Calculated properties

La2Al2Ge (Cmcm, orthorhombic) by r2SCAN+SOC => heat of formation -0.72 eV per atom
Ti2VC3 (I4/mmm, tetragonal) by PBEsol => heat of formation -0.79 eV per atom
In3Al2Ga2P2As5 (Cm) by N12 => heat of formation -0.27 eV per atom
Ti2V2AlN3 (P6_3/mmc, hexagonal) by PBEsol => heat of formation -1.42 eV per atom
CaY2Au2ZnIn3 (Imm2, orthorhombic) by PBEsol => heat of formation -0.68 eV per atom
In2Po5 (C2/m) by r2SCAN+D4 => heat of formation -0.22 eV per atom
La2Sc2HfZrPt4 (C222, orthorhombic) by optB88-vdW => heat of formation -1.06 eV per atom
Mg2Pd2Ag9Au3 (Amm2, orthorhombic) by PET-OMat-S (machine-learned potential) => heat of formation -0.20 eV per atom
Hf3Zr2S2Se8 (Cm, monoclinic) by HSE06+D3(BJ) (remark: doubtful: it includes the strain energy of another functional's geometry) => heat of formation -1.59 eV per atom
Pb4Sn4S4Te3Se (Cm, monoclinic) by PET-OMat-S (machine-learned potential) => heat of formation -0.42 eV per atom
BaPbAl4O8 (Pm, monoclinic) by r2SCAN => heat of formation -3.08 eV per atom
La3Ni4Ga2 (C2/m) by r2SCAN (remark: doubtful: it includes the strain energy of another functional's geometry) => heat of formation -0.50 eV per atom
Al3GaS4F4 (P3m1, trigonal) by rVV10 => heat of formation -2.01 eV per atom
La2Os4Ga3CuC2 (I4mm) by PBEsol => heat of formation -0.27 eV per atom
BeCN2 (I-4m2, tetragonal) by PET-MAD-S 1.6 (machine-learned potential) => heat of formation -0.57 eV per atom
Sb2AsTe2 (C2/m, monoclinic) by r2SCAN+D3(BJ) => heat of formation -0.05 eV per atom